PBEsol+DMFT gives intermetallic MgNiIn [I4mm, tetragonal] a largest lasting moment of a d shell in the paramagnet of 0.050 μB, a largest instantaneous moment of a d shell of 0.898 μB and a mass enhancement of the quasiparticles of 1.185.